Q: What does r2SCAN+rVV10 shifted to the HSE06 gap give for YTeCl (Pmmn)?
A: The calculated absorption threshold measured from the band-gap energy is 0.85 eV, the direct absorption edge (α = 10 μm⁻¹) is 3.08 eV, the optical absorption coefficient for vertical transitions at a wavelength of 589 nm is 0.00 per μm and the ideal solar cell efficiency for a 0.5 μm thick absorber with direct absorption only is 5.6 %.

Q: What does r2SCAN give for Ag₆AuSn (Pmm2)?
A: The Im ε_inter at ħω = 3 eV is 5.0 and the Im ε_inter at ħω = 5 eV is 4.0.

Task: estimate the r2SCAN result for Sr₂NiBiN (P4/mmm).
Answer: average atomic basin volume of strontium from Bader analysis 19.4 Å3, average atomic basin volume of nickel from Bader analysis 19.5 Å3, average atomic basin volume of bismuth from Bader analysis 43.0 Å3 and average atomic basin volume of nitrogen from Bader analysis 16.2 Å3

Q: What does r2SCAN give for Y₄PNSe₂ (P2/m)?
A: The V_zz(P) is -0.48 ×10²¹ V/m², the P-site field-gradient asymmetry parameter is 0.94, the V_zz(N) is -0.76 ×10²¹ V/m², the N-site field-gradient asymmetry parameter is 0.39, the magnitude of e²qQ/h at the N site is 0.374 MHz and the position of the highest-frequency peak in the nitrogen NQR spectrum is 0.316 MHz.

Task: estimate the HSE06 result for CaRhP2O7 (Imma).
Answer: largest unsigned sphere-projected magnetic moment among rhodium sites 0.28 μB

Task: estimate the r2SCAN result for HfV₂Pd₈ (C2/m).
Answer: density of states at the Fermi level with spin-orbit coupling 0.70 per eV per atom

Q: What does r2SCAN+rVV10 give for AgTeSe2 (Pmn21)?
A: The Im ε_inter at ħω = 3 eV is 10 and the Im ε_inter at ħω = 5 eV is 7.0.

Task: estimate the r2SCAN with spin–orbit coupling result for SrGeWO₆ (P312).
Answer: spin splitting ΔE_VB 31 meV, conduction-electron spin splitting 0.00 meV and conduction band spin splitting parameter α_c 0.09 eV Å

Q: What does r2SCAN give for ReSi₂O₃(PO₄)₃ (P1̄)?
A: The average atomic basin volume of rhenium from Bader analysis is 9.1 Å3, the average atomic basin volume of silicon from Bader analysis is 2.6 Å3, the average atomic basin volume of phosphorus from Bader analysis is 2.6 Å3 and the average atomic basin volume of oxygen from Bader analysis is 15.3 Å3.

Q: What does r2SCAN shifted to the HSE06 gap give for Sr₃N₂ (C2/m)?
A: The refractive index at 589 nm normal to the ab plane is 2.69, the refractive index n along [010] at λ = 589 nm is 2.75 and the n_a(589 nm) is 2.85.

Q: What does r2SCAN give for Pd₄Al₃Ge (R3)?
A: The volume per atom is 14.6 Å^3/atom.

Task: estimate the r2SCAN+rVV10 result for LaBiS₃ (P2₁/c).
Answer: calculated minimum vertical band gap in the presence of SOC 1.59 eV

Q: What does r2SCAN+rVV10 give for CuPO₃ (Pbcm)?
A: The m*_DOS,h is 4.1 mₑ, the effective density of states in the valence band at room temperature is 2.1e+20 per cm³ and the energy spacing of the two uppermost valence bands is 0.06 eV.

Task: estimate the r2SCAN result for Ca₆In₅Ga (Cmmm).
Answer: Im ε_inter at ħω = 3 eV 8.4 and Im ε_inter at ħω = 5 eV 5.2

Task: estimate the r2SCAN result for NiIrCu₂ (C2/m).
Answer: Im ε_inter at ħω = 3 eV 13 and Im ε_inter at ħω = 5 eV 5.3

Q: What does r2SCAN give for GdAu (Cmcm)?
A: The first-neighbor distance r(Gd–Au) is 3.03 angstrom.